Computed values

Ge-for-Ga substitution at a Ga dangling bond with three N back-bonds near the interface of SiO2 on polar Al0.25Ga0.75N surfaces, within Al0.25Ga0.75N at 0.5 Å from interface 1, formed by SiO2 and the metal-polar (0001) surface of Al0.25Ga0.75N / HISS (remark: one site in one model; includes a wider rearrangement of the stack; the same calculation in HSE06 missed its lab check) / +1/0 trap level above the Al0.25Ga0.75N valence band edge: 2.47 eV
c-BN, Mg on the B site (MgB), charge +1, spin 1, about C3v symmetry, nucleus: B with 4 N at 1.55 to 1.57 Å, 2.76 Å from the atom with the most spin, mean of 6 alike / HSE06 hybrid DFT (remark: probably depends on the cell's size; in a test radical the isotropic part was over 25% off the all-electron value) / ¹¹B Fermi contact term A_iso: -2.07 MHz / A_dip(¹¹B) (A∥ = A_iso + 2A_dip): 0.23 MHz
wurtzite GaN (space group No. 186), Li-S pair (LiGa–SN), charge 0, spin 1/2, about Cs symmetry, nucleus: Ga with 4 N at 1.94 to 1.95 Å, 3.52 Å from the atom with the most spin / PBEsol on HSE06 geometries / ⁶⁹Ga quadrupole coupling constant: 1.83 MHz / N↑ − N↓ in the atom's Voronoi cell: -0.001 electrons
Ge-I, P-Sb pair (PGe–SbGe), at the measured lattice, charge 0, atom: P with 3 Ge at 2.34 to 2.35 Å, part of the defect / PBEsol ΔSCF on r²SCAN geometries (remark: such values missed their lab check, which had only other elements; one k-point can split like atoms by about 0.3 eV; less sure, as charge may have moved towards the hole) / P 2p binding energy minus that of phosphorus substituting for germanium in charge state +1: -1.26 eV
c-Si, In-Ni pair (In_Si–Ni_i), charge +1, atom: Si with 1 Ni at 2.32 Å, 3 Si at 2.33 to 2.36 Å and 1 In at 2.73 Å, 2.3 Å from the defect / HSE06 ΔSCF on r²SCAN geometries (remark: such values missed their lab check; one k-point can split like atoms by about 0.3 eV; the frozen core may make Si's shifts 10 to 20% too large; less sure, as charge may have moved towards the hole) / ΔBE(Si 2p) vs. defect-free bulk: 0.22 eV
monoclinic HfO2 (P21/c) alloyed with Mg and Nb at 6.25% and 12.5% of the metal sites, respectively, no applied stress, one SQS realization with cell contents Hf26Nb4Mg2O64 / r²SCAN+rVV10 / cell angle beta: 99.2 degrees / volume/cation: 33.79 Å^3
breakdown of Ru(CH3)Cl3 already adsorbed on Al/Ru-terminated RuAl(110) into RuCl3* and CH3* / RPBE//rev-vdW-DF2 / energy barrier for the surface reaction from the adsorbed initial state: 0.75 eV
P6₃mc phase of ZnO with 1.39% of its zinc atoms replaced by molybdenum (5.9×10²⁰ cm⁻³), periodic doping, neutral charge state, lattice vectors held at pristine r2SCAN values, 3m symmetry at the dopant, SOC off / LAK on r²SCAN geometries (remark: not checked against measurements) / shift due to doping of the lowest-energy majority-spin level arising from the splitting of the valence band maximum (VBM): -0.298 eV / spectral weight, lowest split VBM level (majority spin): 16 % / energy of the second-lowest majority-spin VBM-derived level relative to the undoped VBM: 0.050 eV / share of the valence-band-edge spectral weight in its second-lowest split component (majority spin): 74 %
cassiterite (SnO2), Ca on the Sn site (CaSn), charge state -2 / PBEsol (partly with r²SCAN force constants) + T-matrix (remark: not checked against measurements; the defect's scattering is probably a little low; a charged defect's resonance can depend on the cell's size) / lowest phonon scattering resonance frequency (sharp or broad) from phase-shift analysis: 5.8 THz
OH-terminated amorphous SiO2 (4.1 OH/nm²), reaction O-H* + O-Sb(NMe2)2* → (O)2Sb(NMe2)* + HNMe2 (later ligand exchange; following O-H* + Sb(NMe2)3 → O-Sb(NMe2)2* + HNMe2; the grafted Sb is bonded to one O of the surface), periodic surface cell, 1.45 nm² / transition-state theory on ωB97M-V//r²SCAN+rVV10 (remark: r2SCAN+rVV10 missed its lab check on barriers; may be largely strain; one patch of a glass that a learned potential made; the products lie above the transition state) / base-10 logarithm of the barrier-crossing rate constant in s⁻¹ at 100 °C: 9.4 / base-10 logarithm of the barrier-crossing rate constant in s⁻¹ at 200 °C: 10.0 / base-10 logarithm of the barrier-crossing rate constant in s⁻¹ at 300 °C: 10.4 / base-10 logarithm of the barrier-crossing rate constant in s⁻¹ at 400 °C: 10.7
adsorbed AlH(CH3)I on the Al/Cu-terminated (001) facet of the η2 phase of CuAl (lattice parameters a > c > b) / rev-vdW-DF2 / Al–H bond distance in the adsorbate: 1.78 Å / Al–I bond distance in the adsorbate: 2.74 Å
CH3C(CH2)OH/W(110) / detailed balance with unit sticking on rev-vdW-DF2 (remark: this method missed its lab check on binding energies) / log10 k_des(200 °C) in s⁻¹: -3.5 / log10 k_des(300 °C) in s⁻¹: 0.3 / log10 k_des(400 °C) in s⁻¹: 2.9
breakdown of CHOH already adsorbed on Hf/N-terminated HfN(100) into CH* and OH* / harmonic transition-state theory on r²SCAN+rVV10//rev-vdW-DF2 (remark: the same calculation in rev-vdW-DF2 missed its lab check on barriers) / log10 k_fwd (s⁻¹) at 200 °C: 7.9 / log10 k_fwd (s⁻¹) at 300 °C: 8.6 / log10 k_fwd (s⁻¹) at 400 °C: 9.1 / log10 of the backward rate constant in site⁻¹ s⁻¹ at 300 °C and unit coverages: -7.7
interstitial Re in amorphous W39Si23N38, largest interstitial voids as initial sites, relaxed, arithmetic mean over sites / r2SCAN meta-GGA (remark: this method missed its lab check; a learned potential made the glass; the glass settled further at some sites; single hops understate the barrier to diffusion) / energy barrier of the most facile single hop: 1.65 eV / saddle-point solution energy of the lowest-barrier hop vs. bulk Re: 2.51 eV
α-Al2O3, Ga-H pair (Ga_Al–H_i), total magnetic moment 0 μB for q = +1 and 1 μB for q = 0, metastable configuration at q = +1 / HISS (remark: one charge is never the lowest (negative U); other motions may carry the capture; one vibration describes it poorly; from an extrapolated curve; such barriers missed their lab check, and real ones can be far lower) / Eb (Marcus), hole capture, q = 0: 0.26 eV
zircon-type ZrSiO4, Y on the Zr site (YZr), charge +1, spin 1, about C1 symmetry, nucleus: Y with 8 O at 2.20 to 2.61 Å, part of the defect, 2.61 Å from the atom with the most spin / r²SCAN on HSE06 geometries (remark: the isotropic part lacks core polarization) / isotropic hyperfine constant a of yttrium-89: 0.68 MHz / A_dip(⁸⁹Y) (A∥ = A_iso + 2A_dip): 0.53 MHz